Calculated properties

hexagonal FePb (space group P6/mmm)
functional: PBEsol+DMFT
largest long-lived d-shell local moment in the paramagnetic state: 2.113 Bohr magnetons
largest unscreened (instantaneous) d-shell local moment: 2.487 Bohr magnetons

tetragonal Co3Cu (space group I4/mmm)
functional: PBEsol+DMFT
largest long-lived d-shell local moment in the paramagnetic state: 1.085 Bohr magnetons
largest unscreened (instantaneous) d-shell local moment: 1.685 Bohr magnetons
quasiparticle mass enhancement 1/Z: 3.095

MgScNiCu (space group F-43m)
functional: PBEsol+DMFT
largest long-lived d-shell local moment in the paramagnetic state: 0.075 Bohr magnetons
largest unscreened (instantaneous) d-shell local moment: 0.956 Bohr magnetons
quasiparticle mass enhancement 1/Z: 1.106

ScPdAs (space group F-43m)
functional: PBEsol+DMFT
largest long-lived d-shell local moment in the paramagnetic state: 0.009 Bohr magnetons
largest unscreened (instantaneous) d-shell local moment: 0.776 Bohr magnetons

tetragonal VCo3Al2 (space group P4/mmm), -1.2% strain applied along the [001] axis
functional: PBEsol+DMFT
largest long-lived d-shell local moment in the paramagnetic state: 0.454 Bohr magnetons
largest unscreened (instantaneous) d-shell local moment: 1.886 Bohr magnetons
quasiparticle mass enhancement 1/Z: 1.646

TaVPt6 (space group Cmmm), +1.6% biaxial strain in the (001) plane
functional: PBEsol+DMFT
largest long-lived d-shell local moment in the paramagnetic state: 0.759 Bohr magnetons
largest unscreened (instantaneous) d-shell local moment: 2.030 Bohr magnetons
quasiparticle mass enhancement 1/Z: 1.371

Ti2CuB2 (space group Cmmm)
functional: PBEsol+DMFT
largest long-lived d-shell local moment in the paramagnetic state: 0.096 Bohr magnetons
largest unscreened (instantaneous) d-shell local moment: 1.591 Bohr magnetons
quasiparticle mass enhancement 1/Z: 1.108

tetragonal Ti2PtNiGe2 (space group P-4m2)
functional: PBEsol+DMFT
largest long-lived d-shell local moment in the paramagnetic state: 0.011 Bohr magnetons
largest unscreened (instantaneous) d-shell local moment: 1.591 Bohr magnetons

tetragonal AgNi2Si (space group I4/mcm)
functional: PBEsol+DMFT
largest long-lived d-shell local moment in the paramagnetic state: 0.046 Bohr magnetons
largest unscreened (instantaneous) d-shell local moment: 0.966 Bohr magnetons
quasiparticle mass enhancement 1/Z: 1.269

monoclinic NbPt2Ni (space group C2/m)
functional: PBEsol+DMFT
largest long-lived d-shell local moment in the paramagnetic state: 0.291 Bohr magnetons
largest unscreened (instantaneous) d-shell local moment: 1.741 Bohr magnetons
quasiparticle mass enhancement 1/Z: 1.244

tetragonal CaVPt2Sn (space group I-4m2)
functional: PBEsol+DMFT
largest long-lived d-shell local moment in the paramagnetic state: 1.449 Bohr magnetons
largest unscreened (instantaneous) d-shell local moment: 2.424 Bohr magnetons
quasiparticle mass enhancement 1/Z: 1.929

Zr2MoAu (space group Fm-3m)
functional: PBEsol+DMFT
largest long-lived d-shell local moment in the paramagnetic state: 0.086 Bohr magnetons
largest unscreened (instantaneous) d-shell local moment: 1.692 Bohr magnetons
quasiparticle mass enhancement 1/Z: 1.030

orthorhombic VCo5 (space group Cmmm)
functional: PBEsol+DMFT
largest long-lived d-shell local moment in the paramagnetic state: 0.501 Bohr magnetons
largest unscreened (instantaneous) d-shell local moment: 1.880 Bohr magnetons
quasiparticle mass enhancement 1/Z: 1.799

YRuAl (space group P-6m2)
functional: PBEsol+DMFT
largest long-lived d-shell local moment in the paramagnetic state: 0.060 Bohr magnetons
largest unscreened (instantaneous) d-shell local moment: 1.465 Bohr magnetons
quasiparticle mass enhancement 1/Z: 1.070

A15 V3Ir (space group Pm-3n), +3% uniaxial strain along [001]
functional: PBEsol+DMFT
largest long-lived d-shell local moment in the paramagnetic state: 0.172 Bohr magnetons
largest unscreened (instantaneous) d-shell local moment: 1.867 Bohr magnetons
quasiparticle mass enhancement 1/Z: 1.239

cubic CaTiZnGa (space group F-43m)
functional: PBEsol+DMFT
largest long-lived d-shell local moment in the paramagnetic state: 1.039 Bohr magnetons
largest unscreened (instantaneous) d-shell local moment: 1.952 Bohr magnetons
quasiparticle mass enhancement 1/Z: 1.886

tetragonal ZrCo2As2 (space group I4/mmm)
functional: PBEsol+DMFT
largest long-lived d-shell local moment in the paramagnetic state: 0.338 Bohr magnetons
largest unscreened (instantaneous) d-shell local moment: 1.365 Bohr magnetons
quasiparticle mass enhancement 1/Z: 1.577

monoclinic CoC2N2S2 (space group C2/m)
functional: PBEsol+DMFT
largest long-lived d-shell local moment in the paramagnetic state: 2.778 Bohr magnetons
largest unscreened (instantaneous) d-shell local moment: 2.834 Bohr magnetons

hexagonal BaPdO3 (space group P63mc)
functional: PBEsol+DMFT
largest long-lived d-shell local moment in the paramagnetic state: 0.000 Bohr magnetons
largest unscreened (instantaneous) d-shell local moment: 1.105 Bohr magnetons

monoclinic MnVCo6In4 (space group C2/m)
functional: PBEsol+DMFT
largest long-lived d-shell local moment in the paramagnetic state: 3.423 Bohr magnetons
largest unscreened (instantaneous) d-shell local moment: 3.606 Bohr magnetons

tetragonal VRh2Sn (space group I4/mmm)
functional: PBEsol+DMFT
largest long-lived d-shell local moment in the paramagnetic state: 1.506 Bohr magnetons
largest unscreened (instantaneous) d-shell local moment: 2.267 Bohr magnetons
quasiparticle mass enhancement 1/Z: 2.458

cubic HfNb (space group Fd-3m)
functional: PBEsol+DMFT
largest long-lived d-shell local moment in the paramagnetic state: 0.150 Bohr magnetons
largest unscreened (instantaneous) d-shell local moment: 1.755 Bohr magnetons
quasiparticle mass enhancement 1/Z: 1.065

Ti4IrAg (space group P4/mmm)
functional: PBEsol+DMFT
largest long-lived d-shell local moment in the paramagnetic state: 0.101 Bohr magnetons
largest unscreened (instantaneous) d-shell local moment: 1.678 Bohr magnetons
quasiparticle mass enhancement 1/Z: 1.140

NbSn3S8 (space group P-3m1), at 2 GPa
functional: PBEsol+DMFT
largest long-lived d-shell local moment in the paramagnetic state: 0.368 Bohr magnetons
largest unscreened (instantaneous) d-shell local moment: 1.668 Bohr magnetons
quasiparticle mass enhancement 1/Z: 1.206